Computed values

We ran PBEsol on Pb2Sn2Se2TeS (space group Cm) (remark: doubtful: this method may have relaxed the cell to another structure than the given one) and found that its minimum optical phonon frequency ω_min at the Γ point (imaginary modes negative) is 32.27 cm-1.